Simulation summary

Compound; Symmetry; System; Theory; Remark; Result
CsTlBr4 (cesium tetrabromothallate); #14; Vac(Tl)^0 defect, Tl-rich; r²SCAN+rVV10; -; formation energy 3.42 eV
Be4PoTe3; I-42m; -; HSE06 hybrid DFT; -; theoretical band gap 2.32 eV
As2 Cu1 Sb1(112) surface; #122; -; RPBE; relaxed again to a volume 12% larger than its try's; adsorption energy of H by RPBE -0.42 eV
Al1 Be2 Gd3 O8; #14; -; r2SCAN meta-GGA; -; volume 10.6 Å³/atom
Lu1 O4 Tm1; #10; -; r²SCAN+rVV10; -; formation energy -3.32 eV/atom
Cr1 N3 Ti2; #12; -; r2SCAN meta-GGA; -; formation energy -1.53 eV/atom
Y11AgNb3IO28; P2; -; HSE06 hybrid DFT; -; volume 13.4 Å³/atom
Cs8(SH)3(SeH)3S·H2O; #6; no spin; r²SCAN+rVV10; -; formation energy -0.99 eV/atom
Cr1 O6 Sb2; #15; -; r²SCAN+U; -; bulk modulus 172 GPa
Li1 Lu15 O40 Ti7 W1; #1; -; r2SCAN meta-GGA; -; theoretical band gap 2.83 eV
Cs2 Pd9 Pt4 Rh2 Te30; #8; -; r²SCAN+rVV10; -; "density 8.04 g/cm³; energy above competing phases 27 meV/atom; cohesive energy 3.69 eV/atom; states at Fermi level 0.37 per eV per atom"
Au1 Cs2 F1(100) surface; #62; -; r²SCAN+rVV10; -; surface energy 0.23 J/m2
SrLaAlO4; I4mm; (110) surface; r2SCAN meta-GGA; -; surface energy 1.32 J/m2
Ag3 Gd1 Ir3 Li1 O32 S8(201) surface; #5; -; r2SCAN meta-GGA; may be polar; surface energy 0.63 J/m2
kesterite Li2CuPS4; -; Ni(Cu) defect; r²SCAN, against HSE06's band edges; -; "defect's donor level, below the conduction-band bottom 2.28 eV; defect's acceptor level, above the valence-band top 2.24 eV; defect's deepest level, from the nearer band edge 1.10 eV; peak energy of the acceptor's emission 1.95 eV; defect's classical barrier to capture 3.19 eV"
ordered In0.5Al0.5N(100) surface; #33; -; r²SCAN+rVV10; -; ionization potential 5.43 eV
C12 Hf6 K1 O6 Rb1 Ti9; #162; -; r2SCAN meta-GGA; -; theoretical band gap 0.00 eV
Al2 Ge1 Se1; #122; -; HSE06+D3; -; magnetic moment 0.00 μB/atom
Hf1 K2 O9 Si3; #176; -; HSE06 hybrid DFT; -; theoretical band gap 6.67 eV
Ca1 Hf2 N4 Zr1; #166; -; r2SCAN meta-GGA; -; formation energy -1.90 eV/atom
Al3 F24 Gd1 In12; #69; -; HSEsol; -; formation energy -2.47 eV/atom
B16 W1 Zr7; #166; -; r2SCAN meta-GGA; -; "density 6.80 g/cm³; energy above competing phases 14 meV/atom; cohesive energy 7.08 eV/atom; states at Fermi level 0.12 per eV per atom"
Sb1 Si1 Ta1; #129; -; vdW-DF-cx; -; formation energy -0.35 eV/atom
Bi1 Co3 Sn2 Ta1 Ti1 V1(010) surface; #8; no spin; r2SCAN meta-GGA; -; ionization potential 4.47 eV
Al1 Ir16 Os16 Ta16 Zn15; #217; H(i) defect; r2SCAN meta-GGA; -; "binding energy of one added H atom -1.15 eV; volume that one added H atom takes up 3.8 Å³; change of the cell's net moment with one H atom added 0.00 μB"
Au2 Hg7 Nb2 Pb5 S4(0001) surface; #156; -; r2SCAN meta-GGA; -; surface energy 0.06 J/m2
ZnGaAl2SiN5; P21; Hf on Ga's site; the study of a defect (r²SCAN, against HSE06's band edges, with one trapped carrier's self-interaction removed); -; defect's formation energy in mid-gap, under the growth that favours it 0.67 eV
In1 O6 Sc3; #206; -; r2SCAN meta-GGA; -; "shear modulus 77 GPa; Young's modulus 201 GPa"
Cu3Ga2IrO6; P63/mcm; -; HSE06 hybrid DFT; -; theoretical band gap 2.34 eV
As7 Ba2 Br1(111) surface; #11; -; r2SCAN meta-GGA; -; surface energy 0.23 J/m2
Ca6N2Te3; R-3c; -; an optimally tuned hybrid with spin-orbit coupling; -; theoretical band gap 2.96 eV
Ba8 Fe3 Ga1 S16; #6; -; HSE06 hybrid DFT; -; theoretical band gap 0.00 eV